DFT results

RPBE on r²SCAN geometries gives Re diffusion by exchange with a vacancy in Al₃Ru₂ (I4/mmm) (substituting for Ru, as a complex with a vacant Ru site) (remark: the same calculation in r2SCAN missed its lab check) an Ea for diffusion at constant cv of 2.57 eV.